Computed values

According to harmonic transition-state theory on rev-vdW-DF2, the Langmuir–Hinshelwood step RuCl4* + H* → RuCl3* + HCl* on the (0001) surface of Ru precovered with 11.8 H per nm² (in-plane cell area 1.02 nm²) (remark: this method missed its lab check on clean surfaces' barriers; the barrier may be too high, as the path starts above the reactants' lowest state; the barrier may be too low, as DFT didn't follow the whole path; DFT didn't follow the whole path; may be too fast, as any rise to the separated fragments isn't counted) has a log10 of the forward rate constant in s⁻¹ (200 °C, per site at unit coverages) of -8.9, a log10 of the forward rate constant in s⁻¹ (300 °C, per site at unit coverages) of -4.8 and a log10 of the forward rate constant in s⁻¹ (400 °C, per site at unit coverages) of -1.9.
At the rev-vdW-DF2 level, the dissociation of SiHCl$_{3}$* into SiCl$_{3}$* and H* on the Si-terminated CoSi$_{2}$(111) surface precovered with 16.1 Si atoms/nm² (slab cell with a surface area of 1.12 nm²) (remark: this method missed its lab check on clean surfaces' barriers) shows an activation barrier from the adsorbed reactant of 0.62 eV, an energy of the transition state relative to the gas-phase reactant of 0.26 eV and an energy of the transition state less that on the clean surface, both relative to the gas of 0.04 eV.